First-principles data

According to HSE06 ΔSCF on r²SCAN+rVV10 geometries, a surface O atom (bonded to O and 2 Al; 2.3 Å below the adsorbate-free surface's top heavy atom) beside reacted F2 (split into 2 × F (on Al)) on a-Al<sub>2</sub>O<sub>3</sub> (7.2 OH/nm²) (θ = 0.90 nm⁻²) (remark: its lab check passed, but had no case like this; one small patch, and a learned potential made the glass; the surface is metastable, as it has a lower form; other products may be lower; less sure, as electrons probably drifted into a level that the hole pulls down) has an O 1s core-electron binding energy (CEBE) from the adsorbate-free substrate's vacuum level on a scale anchored to one measured line of 538.81 eV and an E<sub>B</sub>(O 1s) − E<sub>B</sub>(substrate O 1s) of 2.81 eV. At the HSE06 ΔSCF on r²SCAN+rVV10 geometries level, an O atom (in C6H20HfN3O3Sn; bonded to H, Sn and Hf) of the adsorbed product of the step Sn-O-H* + Hf(NMe2)4 → Sn-O-Hf(NMe2)3* + HNMe2 (earlier: SnCl4 binds at O-H and loses Cl as HCl, then H2O replaces the grafted group's Cl with OH, releasing HCl (three times)) on OH-terminated α-cristobalite SiO<sub>2</sub>(101) bearing 4.9 single Si–OH groups per square nanometer (θ = 0.61 nm⁻²) (remark: its lab check passed, but had no case like this; the product may have lower forms) shows an O 1s core-electron binding energy (CEBE) from the adsorbate-free substrate's vacuum level on a scale anchored to one measured line of 537.72 eV and an E<sub>B</sub>(O 1s) − E<sub>B</sub>(substrate O 1s) of -0.23 eV.